Calculated properties

gaseous Ir(C5Me5)(CO), name: carbonyl(pentamethylcyclopentadienyl)iridium
functional: B2GP-PLYP-D3(BJ)//ωB97X-D3(BJ)
remark: the singlet is spin-contaminated, so the true gap may differ much; a ground state's spin is unsure
electronic energy difference (singlet minus triplet): 0.05 eV

elementary step Al(CH3CH(CH2)CH3)I* → CH3CH(CH2)CH3* + AlI* on Al3Ta(110) (Al termination)
functional: rev-vdW-DF2
length of the breaking Al-C bond in the transition state: 2.80 angstrom
modulus of the imaginary harmonic frequency of the transition structure on a rigid slab: 55 cm-1
net adsorbate charge at the transition state from Bader analysis: -0.68 e
zero-point energy correction to the forward activation energy: -0.02 eV

gaseous [AlCl2(OiPr)]2
functional: PBE0-D3(BJ)
dipole moment: 0.00 D
HOMO energy level: -8.81 eV
theoretical ΔE_HOMO-LUMO: 8.34 eV
ZPE correction to the electronic energy: 544.0 kJ/mol
S°_298: 593 J/(mol K)
harmonic wavenumber of the strongest infrared band: 720 cm-1

hydroxylated β-Ga2O3 substrate, (010) face, OH site density 5.8 nm^-2 (terminal) and 5.8 nm^-2 (bridging), reaction O-GaMe2* → O-Ga(CH2)* + CH4 (hydrogen transfer between ligands; following O-H* + GaMe3 → O-GaMe2* + CH4; the grafted Ga is bonded to one O and one OH of the surface), in-plane supercell area 1.37 nm²
functional: HSE06-D3(BJ)//r²SCAN+rVV10
remark: not checked against measurements; a lower path may exist; other bonds change too
barrier height: 2.86 eV
reverse activation barrier measured from the adsorbed final state: 2.72 eV

beta-SiC, substitutional phosphorus on the carbon site (P_C), charge state +1, free-carrier scattering neglected, defect concentration 1 × 10²⁰ cm⁻³
functional: HSE06 (partly with r²SCAN force constants) + T-matrix and Boltzmann transport
remark: the same calculation in r2SCAN missed its lab check on dopants that give free carriers; the defect's scattering is probably a little low
average phonon-defect scattering rate at 2 THz due to force-constant changes only: 0.028 ns⁻¹
average phonon-defect scattering rate at 3 THz due to force-constant changes only: 0.17 ns⁻¹
average phonon-defect scattering rate at 4 THz due to force-constant changes only: 0.66 ns⁻¹
average phonon-defect scattering rate at 6 THz due to force-constant changes only: 5.6 ns⁻¹
average phonon-defect scattering rate at 8 THz due to force-constant changes only: 54 ns⁻¹
average phonon-defect scattering rate at 12 THz due to force-constant changes only: 51 ns⁻¹

gas-phase reaction Cu(tfac) → Cu + tfac, tfac: trifluoroacetylacetonato
functional: r²SCAN-D4//PBE0-D3(BJ)
remark: not checked against measurements
ΔH_diss(298 K) of the bond: 354.5 kJ/mol

alpha-Al2O3 [R-3c], Mg on Al's site next to a vacancy of Al, charge -1, spin 1/2, about C1 symmetry, nucleus: O with 4 Al at 1.85 to 2.08 Å, 2.28 Å from the atom with the most spin
functional: DD-PBE0 on HSE06 geometries
remark: the ground state is unsure
¹⁷O hyperfine coupling (Axx + Ayy + Azz)/3: -38.3 MHz
anisotropic ¹⁷O hyperfine coupling constant b (A∥ = a + 2b): -22.5 MHz
eQV_zz/h at the ¹⁷O nucleus: 3.35 MHz
net spin within the atom's Voronoi cell: 0.127 electrons

β-Si3N4(0001) with 6.0 NH2 and 6.0 NH per nm², F atom (bonded to N of the surface) of reacted F2 (split into FH2N (with NH2 from the slab, with no bond to the surface) and F (on Si)), coverage 0.67 per nm²
functional: r²SCAN ΔSCF on r²SCAN+rVV10 geometries
remark: not checked against measurements; other products may be lower
initial-state contribution to the F 1s core-level shift relative to F bonded to F in gas-phase F2: -3.78 eV

gaseous Ru(chd)(CO)3, name: tricarbonyl(1,3-cyclohexadiene)ruthenium
functional: PBE0-D3(BJ)//ωB97X-D3(BJ)
remark: not checked against measurements
vertical IP: 8.11 eV
IP_ad: 7.46 eV
adiabatic electron affinity (anion optimises to a rearranged structure): 0.54 eV
VDE of the anion after isomerisation: 2.20 eV

YMgAl [P-62m, No. 189], structure optimized with r2SCAN
functional: DFT-PBEsol
average carrier speed at the Fermi level: 3.98 ×10⁵ m/s

manganese cluster (n = 5) on a graphene support, unreacted with the surface
functional: r²SCAN+rVV10
remark: this method missed its lab check; the flat form may be barely stable, or a saddle
energy of the heaped or upright form less the flat-lying form: -1.17 eV

Ga,F-codoped polar orthorhombic ZrO2 (Pca2₁) with Ga on 12.5% of cation sites and F on 6.25% of anion sites, σ = 0, Zr28Ga4O60F4 SQS (one configuration), homogeneous P reversal through Pbcm, O anions traversing the metal planes
functional: DFT-r2SCAN
remark: the same calculation in r2SCAN+rVV10 missed its lab check; real films switch at far lower fields
intrinsic coercive field from max. dE/dP along the path, forward switching: 12.5 MV/cm
theoretical intrinsic coercivity from the steepest slope of the polarization-reversal path, backward: 13.2 MV/cm

Ti at the (20-21)[1-210] symmetric tilt grain boundary in hcp Ru, substituting for Ru 1.3 Å from the boundary plane, one solute atom per 0.72 nm²
functional: DFT-r2SCAN
remark: this method missed its lab check
segregation energy ΔE_seg from a bulk Ru substitutional site (negative if bound): -0.16 eV

5-atom Mo nucleus on a substrate-free MoS2 monolayer with one S vacancy for every 16 top S sites, lowest-energy geometry found, no chemical reaction with the support
functional: DFT-PBEsol
remark: the same calculation in r2SCAN+rVV10 missed its lab check; each separated part has a vacancy of its own; rests on an intact structure that is metastable against reacting with the surface
dissociation energy for loss of one atom as an isolated adatom: 1.23 eV
energy required to break up into separate 3- and 2-atom clusters on the surface: 1.58 eV

amorphous indium gallium oxide with an atomic In:Ga ratio of 1:1, O atom (bonded to 1 In and 2 Ga; 3.21 Å from the defect) at an O vacancy (charge +2; the missing O was bonded to 2 In and 1 Ga; nearest metals In at 2.1 Å, In at 2.7 Å, Ga at 3.0 Å, Ga at 3.1 Å and Ga at 3.2 Å)
functional: DFT-r2SCAN
remark: such values missed their lab check; a learned potential made the glass; includes a lasting rearrangement of the glass
C_Q (e²qQ/h) of ¹⁷O: 4.82 MHz
asymmetry parameter η of the electric field gradient tensor: 0.86

bare Ru(0001) against SiOCH (modelled by methylated amorphous SiO2 with 2.8 Si-CH3 and 1.4 OH per nm²), initial uptake of bis(ethylcyclopentadienyl)ruthenium after the inhibitor iodoethane (100 Pa; a full layer wherever it stays), precursor partial pressure 10 Pa
functional: transition-state theory on r²SCAN+rVV10 (no better than guessing on published processes)
remark: this method missed its lab check on sticking probabilities; first steps on ideal surfaces, not a film's selectivity; one patch of a glass that a learned potential made; the slab may have a lower form; this approach missed its lab check on selectivity; uptake on Ru(0001) is rough; uptake on SiOCH may be too high
log10 of the ratio of the uptake rate on Ru(0001) to that on SiOCH at 250 °C: 12.1
log10 of the ratio of the uptake rate on Ru(0001) to that on SiOCH at 350 °C: 9.3